Calculated properties

TiSnPtS6 [P3m1], +5.4% shear strain between [1-100] and [11-20] by rVV10 -> shear component of the stress tensor 2.683 GPa
SrPbF₆ [R3̄], +6.75% shear strain between [1-100] and [11-20] by DFT-PBEsol (remark: doubtful: two programs disagree under PBEsol) -> shear component of the stress tensor 0.677 GPa
Ir₂SnPb₃ [Pn3̄m], +4.5% shear strain between [001] and [110] by DFT-HSE06 -> shear component of the stress tensor 1.063 GPa
TiNb₅W₂Al₄ [I4mm], +2.4% shear strain between [110] and [001] by MACE-MPA-0 (machine-learned potential) -> shear component of the stress tensor 1.874 GPa